DFT results

interstitial H near the interface of amorphous HfO2 on amorphous In3GaZn2O8, 3.0 Å into the amorphous In3GaZn2O8 from interface 1, bonded to 1 O at charge +1, bonded to 1 Hf + 1 Zn at charge -1 / DFT-r2SCAN (remark: one site in one model; one charge is only metastable; the same calculation in HSE06 missed its lab check) / transition level above valence band of amorphous In3GaZn2O8 (+1/0): 4.18 eV
two-atom system of uncharged He and Mg in free space, lowest electronic state found, relative to the separate atoms / scalar-relativistic r2SCAN (remark: not checked against measurements) / interaction energy (0.6 Å apart): 63.59 eV / interaction energy (0.7 Å apart): 40.65 eV / interaction energy (0.8 Å apart): 25.96 eV / interaction energy (0.9 Å apart): 16.72 eV / interaction energy (1 Å apart): 10.95 eV / interaction energy (1.1 Å apart): 7.333 eV
bare Si(100), with buckled dimers (p(2×2)), reaction SiCl4 → SiCl3* + Cl* (dissociative adsorption), 1.18 nm² cell / r2SCAN+rVV10 (remark: this method missed its lab check on barriers) / activation barrier (from the adsorbed state): 0.25 eV / transition-state energy (relative to the separated reactants): -0.19 eV / reverse barrier: 2.09 eV / overall barrier (largest rise from any state to a later one): 0.25 eV
SiHF* on Co/Si-terminated CoSi(100) / rev-vdW-DF2 / shortest bond from adsorbate Si to surface Co: 2.19 Å / shortest bond from adsorbate Si to surface Si: 2.31 Å / shortest bond from adsorbate H to surface Co: 1.59 Å / F-Si bond length within the adsorbate: 1.60 Å / Si-H bond length within the adsorbate: 1.76 Å